First-principles data

Q: What does r2SCAN+D3(BJ) give for ZnBiI [Cmcm] (uniaxial [001] strain of +1.6%) (remark: without LO-TO splitting)?
A: The top optical phonon is 193 cm-1.

Task: estimate the rVV10 result for PbSiC3 [R-3m] (remark: without LO-TO splitting).
Answer: top optical phonon 1525 cm-1

Q: What does DFT-r2SCAN give for RbAsS2 [Cc] (ε_biax = +1% in the (010) plane)?
A: The static permittivity is 7.

Q: What does DFT-PBEsol give for Cs5AgCl4 [I4/mmm]?
A: The calculated smallest direct gap is 1.371 eV.

Task: estimate the r2SCAN+rVV10 result for HfSn4Se10 [P-3m1] (remark: without LO-TO splitting).
Answer: top optical phonon 262 cm-1

Task: estimate the HSE12s result for HfZrTi2Nb2N6 [Amm2].
Answer: volume 11 Å³/atom

Q: What does DFT-HSE06 give for Ti2TaNbCu8 [C2/m] (ε_biax = +2% in the (010) plane)?
A: The volume is 14 Å³/atom.

Q: What does DFT-PBEsol give for ZnCd4S3Te2 [P1]?
A: The hole mass (harmonic mean over directions) is 0.219 m_e, the shear modulus (Hill average) is 18.05 GPa, the Young's modulus (Hill average) is 48.75 GPa, the highest zone-centre vibration of the computed cell is 288.1 cm⁻¹, the energy of mixing from Zn5S3Te2 and Cd5S3Te2 in the C2 structure is 3.412 meV/atom and the Poisson's ratio (Hill average) is 0.350.

Q: What does DD-r2SCANH give for KTaO3 [Pm-3m] (ε_biax = +0.75% in the (110) plane)?
A: The calculated band gap is 3.9 eV.
Experiment gives unstrained KTaO3 (cubic perovskite, Pm-3m) a band gap of 3.62 eV (286 K, second of two analyses of same data, Faraday effect).

Q: What does r2SCAN-L give for BaPdGe3 [I4mm] (external pressure of 0.5 GPa)?
A: The volume is 22 Å³/atom.

Q: What does DFT-r2SCAN give for MgAgAl [Cmcm] (same cell size and shape as MgCuAl) (remark: doubtful: a control may not isolate what it is meant to, or may not be quite as described)?
A: The electron-phonon coupling constant λ is 0.461 and the electrons' mean free path at 300 K is 11.25 nm.

Task: estimate the DFT-PBEsol result for HfPt2Au [I4/mmm] (-0.5% biaxial strain in the (001) plane).
Answer: calculated band gap 0.0 eV

Task: estimate the DFT-r2SCAN result for Fe2CoGe [P4/mmm].
Answer: lattice constant a 3.610 Å, lattice constant c 3.756 Å, density 8.252 g/cm³, mean distance to the nearest neighbour 2.553 Å, shortest distance from Fe to its first shell of neighbours 2.553 Å and longest distance from Fe to its first shell of neighbours 2.605 Å

Task: estimate the GFN1-xTB (tight binding) result for Al4P2AsSb [Amm2] ((001) plane strained biaxially by +1.5%, remaining dimensions unchanged).
Answer: energy relative to the unstrained cell 4.644 meV/atom and mean in-plane stress, positive in tension 2.157 GPa

Task: estimate the DFT (LDA) result for La2Fe2Al2C [C2/m] (remark: doubtful: it includes the strain energy of another functional's geometry).
Answer: energy of formation -0.3 eV/atom

Q: What does SG4 give for Cd3Hg3Se5Te [P3m1] (remark: without LO-TO splitting)?
A: The top optical phonon is 188 cm-1.